Calculated properties

compound & symmetry & method & density [g/cm³] & energy above competing phases [meV/atom] & cohesive energy [eV/atom] & states at Fermi level [per eV per atom] \\
\hline
AuMo24Si7 & Im-3, #204 & r2SCAN meta-GGA & 9.50 & 18 & 5.62 & 0.49 \\
Al3Th2Si & Pmm2, #25 & r2SCAN meta-GGA & 7.03 & 6 & 5.10 & 0.68 \\
YIn2Sn & P4/mmm & r2SCAN meta-GGA & 7.24 & 13 & 3.54 & 0.42 \\
Mn3SiC & Cmcm & r2SCAN meta-GGA & 6.23 & 0 & 4.62 & 0.36 \\